With binary-encounter-Bethe (BEB) theory on G0W0 levels//ωB97X-D3(BJ), we obtain for gaseous W(CO)3(PH3) (name: tricarbonyl(phosphine)tungsten) (remark: not checked against measurements) a 8 eV total electron ionisation (EI) cross-section of 0.275 Å², a 10 eV total electron ionisation (EI) cross-section of 1.57 Å², a 12 eV total electron ionisation (EI) cross-section of 2.77 Å², a 15 eV total electron ionisation (EI) cross-section of 4.73 Å², a 20 eV total electron ionisation (EI) cross-section of 9.29 Å² and a 30 eV total electron ionisation (EI) cross-section of 15.5 Å². Calculations on gaseous Mo(C6H6) (name: (benzene)molybdenum) with binary-encounter-Bethe (BEB) theory on Hartree-Fock orbitals with an ωB97M-V threshold (remark: not checked against measurements) yield a 8 eV total electron ionisation (EI) cross-section of 1.53 Å². With binary-encounter-Bethe (BEB) theory on G0W0 levels//ωB97X-D3(BJ), we obtain for gaseous InMe2(iPr-amd) (name: (N,N'-diisopropylacetamidinato)dimethylindium) (remark: not checked against measurements) a 8 eV total electron ionisation (EI) cross-section of 0.0594 Å², a 10 eV total electron ionisation (EI) cross-section of 0.738 Å², a 12 eV total electron ionisation (EI) cross-section of 1.98 Å², a 15 eV total electron ionisation (EI) cross-section of 5.87 Å², a 20 eV total electron ionisation (EI) cross-section of 14.4 Å² and a 30 eV total electron ionisation (EI) cross-section of 26.8 Å². Calculations on gaseous Nb(NMe2)4 (name: tetrakis(dimethylamido)niobium) with binary-encounter-Bethe (BEB) theory on G0W0 levels//ωB97X-D3(BJ) (remark: not checked against measurements) yield a 8 eV total electron ionisation (EI) cross-section of 0.503 Å², a 10 eV total electron ionisation (EI) cross-section of 2.16 Å², a 12 eV total electron ionisation (EI) cross-section of 4.17 Å², a 15 eV total electron ionisation (EI) cross-section of 8.38 Å², a 20 eV total electron ionisation (EI) cross-section of 17.7 Å² and a 30 eV total electron ionisation (EI) cross-section of 30.5 Å².